DFT results

When MgCd2Hg2Te5 in F222 is calculated with r2SCAN, the lattice constant a is 6.552 Å, the lattice constant b is 6.553 Å and the lattice constant c is 32.65 Å.
We ran v2-sregTM on IPSrZr (11-20) in R3m, #160 (thickness t = 6.1 Å) and found that its work function is 2.5 eV.
When AgO6V2 (1 0 0) in P-1, #2 (thickness t = 3.5 Å) is calculated with HISS (remark: doubtful), the net moment is 0.1 μB/atom.
We ran r2SCAN on a neutral potassium monovacancy (11-fold site) in AsAuK2S4 in P21/m, #11 (32-atom host supercell) and found that its calculated widest gap near the Fermi level is 1.210 eV and its calculated gap between filled and empty levels is 0.000 eV.
We ran r2SCAN on a slab model of the (100) surface of ordered Hg0.5Zn0.5Se (~11 Å slab cut parallel to {10-10} of the hexagonal parent structure, with Te occupying the outermost Se sites) and found that its calculated band gap is 0.8 eV.
When CHf2Sb (11-20) in R-3m, #166 (thickness t = 6.8 Å) is calculated with r2SCAN, the work function is 4.0 eV.
We ran r2SCAN on Co2GeV in I4/mmm, #139 and found that its elastic constant C13 is 189.2 GPa, its elastic constant C33 is 285.1 GPa, its elastic constant C44 is 138.6 GPa, its largest spin moment on one atom is 1.198 μB, its Poisson's ratio (Hill average) is 0.320 and its longitudinal speed of sound in a polycrystal is 6.312 km/s.
When a (001) film of MnO2 (about 10 Å thick) is calculated with PBEsol (remark: not the ground state), the largest spin moment on one atom is 2.591 μB.
We ran PBEsol on indium at the strontium position in tetragonal SRO in I4/mcm, #140 (1 in every 8 substituted) and found that its density of states within about 0.4 eV of the Fermi level is 0.704 states/eV per atom, its net spin moment of the cell is 0.000 μB and its largest spin moment on one atom is 0.000 μB.
When Zr2TeSe in Pmc21 is calculated with optB86b-vdW, the volume is 23 Å³/atom.
When strontium at the barium position in Ba2P in Cmce, #64 (1 in every 16 substituted) is calculated with PBEsol, the substitution energy is 0.0 eV.
We ran HSEsol on tantalum at the cobalt position in L12-ordered CoPt3 (1 in every 8 substituted) and found that its density of states within about 0.4 eV of the Fermi level is 0.517 states/eV per atom, its spin polarisation near the Fermi level is 1.22 % and its largest spin moment on one atom is 2.510 μB.
When BaGePd2 in P63/mmc, #194 is calculated with r2SCAN, the lattice constant a is 4.417 Å and the lattice constant c is 11.13 Å.
We ran r2SCAN on Al3CrLa2 (10-10) in P63/mmc, #194 (thickness t = 4.9 Å) and found that its net moment is 0.5 μB/atom.
We ran HSE06 on a neutral zirconium monovacancy (site 2 of 3) in C8MoNbZr6 in C2/m, #12 (48 atoms per supercell, pure elements as reference) (remark: doubtful: it includes the strain energy of another functional's geometry) and found that its defect formation energy is 10.0 eV.
We ran r2SCAN on the neutral silicon self-interstitial in Ba2Pt3Si4Zn in P-4m2, #115 (30-atom host supercell) and found that its density of states within about 0.4 eV of the Fermi level is 0.392 states/eV per atom.